Formula; Space group; System; Theory; Average volume per atom [Å^3/atom]
AuInZr2O6; Pmm2, No. 25; -; DFT-PBEsol; 13.4
PtNiSi; P6_3/mmc, No. 194; under an applied pressure of 10 GPa; PET-OMAD-S (machine-learned potential); 11.9
ZrTi3O8; P2/m; -; DFT (r2SCAN); 11.0
Li2SrTaNbS7; Cmmm; -; DFT-PBE; 20.6